Computed values

- GaSnMoO6 [P4_2nm, tetragonal], T = 600 K: r2SCAN+U lattice thermal conductivity (kL) 6.9 W/(m·K), κ_lat without phonon-isotope scattering 6.9 W/(m·K), lattice contribution to the thermal conductivity with 100 nm grains 5.3 W/(m·K), lattice thermal diffusivity (D_lat) 2.0 mm²/s, volumetric specific heat at constant volume 3.43 MJ/(m³ K), Cv-weighted anharmonic phonon linewidth as % of frequency 3.7
- NaMnAs [P4/nmm]: r2SCAN rms vibrational amplitude of sodium along a single axis at T = 0 K 0.073 Å, rms vibrational amplitude of manganese along a single axis at T = 0 K 0.046 Å, rms vibrational amplitude of arsenic along a single axis at T = 0 K 0.043 Å
- SrLa2Ta2N6 [I4/mmm, tetragonal]: r2SCAN + spin-orbit coupling (remark: The undoped crystal's own electrons and holes change the coefficient by 10 μV/K or more up to 10¹⁹ per cm³ at 600 K and up to 10²⁰ at 900 K, and the second set's often at heavier doping and lower temperature too. Those values, of which some even have their sign reversed, hang on the gap, and on giving electrons and holes the same relaxation time. r2SCAN usually makes a gap too narrow. HSE06 gives these bands a gap of 0.85 eV) Seebeck coefficient along a at zero doping and T = 300 K -330 μV/K, Seebeck coefficient along a at zero doping and T = 600 K -165 μV/K, Seebeck coefficient along a at zero doping and T = 900 K -118 μV/K, Seebeck coefficient Sc of the undoped material at 300 K -790 μV/K, Seebeck coefficient Sc of the undoped material at 600 K -587 μV/K, Seebeck coefficient Sc of the undoped material at 900 K -468 μV/K
- Ba2MoO5 [Pna2_1, orthorhombic], T = 600 K: r2SCAN lattice thermal conductivity along the a axis within a single 100 nm grain 0.81 W/(m·K), grain-interior phonon thermal conductivity parallel to b at 100 nm grain size 0.84 W/(m·K), κL along c in a single 100 nm grain 1.2 W/(m·K)
- PdAlCr4S8 [I-4m2, tetragonal], T = 600 K: r2SCAN lattice thermal conductivity along the a axis within a single 100 nm grain 2.8 W/(m·K), grain-interior phonon thermal conductivity parallel to b at 100 nm grain size 2.8 W/(m·K), κL along c in a single 100 nm grain 2.4 W/(m·K)
- antiperovskite Y3SnC: r2SCAN average phonon frequency of the Y atoms 143 cm-1, average phonon frequency of the Sn atoms 98 cm-1, average phonon frequency of the C atoms 442 cm-1
- Ca4As2S [I-42d, tetragonal], T = 600 K: r2SCAN lattice thermal conductivity (kL) 1.1 W/(m·K), κ_lat without phonon-isotope scattering 1.1 W/(m·K), lattice contribution to the thermal conductivity with 100 nm grains 1.1 W/(m·K), lattice thermal diffusivity (D_lat) 0.67 mm²/s, volumetric specific heat at constant volume 1.66 MJ/(m³ K), Cv-weighted anharmonic phonon linewidth as % of frequency 5.2
- NiP2TeO8 [P2_1/m, monoclinic]: r2SCAN+U (remark: has imaginary modes) frequency of the most unstable phonon mode -68 cm-1, highest phonon frequency ω_max 1297 cm-1, highest Γ-point LO phonon wavenumber 1295 cm-1
- spinel Y2ZnSe4, T = 600 K: r2SCAN+rVV10 frequency ω at which the normalized cumulative κL of 100 nm grains reaches 50% 42 cm-1, frequency ω at which the normalized cumulative κL of 100 nm grains reaches 90% 125 cm-1
- B-Ta2O5 [C2/c, monoclinic]: r2SCAN average on-site IFC (Ta) 519 N/m, average on-site IFC (O) 246 N/m
- Sr2SiTe2S2 [P21/m], at 300 K: r2SCAN+rVV10 frequency ω at which the normalized cumulative κL of 100 nm grains reaches 50% 40 cm-1, frequency ω at which the normalized cumulative κL of 100 nm grains reaches 90% 149 cm-1
- MgHg2Te3 [Cmc2_1, orthorhombic], T = 300 K: r2SCAN+rVV10 third-order anharmonic force in classically sampled thermal configurations as a percent of the harmonic force 28, % of heat-carrying phonon scattering from 4ph processes 39, percentage of κ_lat carried by phonon coherences 23